DFT results

PBEsol predicts that InNbS4 (space group I-4) has a conduction-band effective mass of 0.53 m0. r2SCAN predicts that NbO5Ta (space group P2/m) (remark: doubtful) has a conduction-band effective mass of 0.72 m0. LDA gives PbS2Sn (space group P2_1/c) (remark: doubtful: the k-points may have missed a band edge, or a crossing of bands) a conduction-band effective mass of 0.22 m0. PBE+D3(BJ) gives CdSeTeZn (space group P3m1) (+2.25% biaxial strain in the (11-20) plane) a conduction-band effective mass of 0.07 m0. PBE predicts that BST50 (space group Pm) (+1.6% biaxial strain in the (100) plane) has a conduction-band effective mass of 0.61 m0. PBEsol predicts that PZT 50/50 (space group Pmm2) (remark: doubtful) has a conduction-band effective mass of 1.01 m0. PBEsol gives AlIn5N6 (space group R3) (remark: doubtful: the gap is so narrow that the bands may be inverted) a conduction-band effective mass of 0.04 m0. LDA+U gives Sr2ZrTiO6 (space group Amm2) (at 4 GPa) (remark: doubtful) a conduction-band effective mass of 2.09 m0.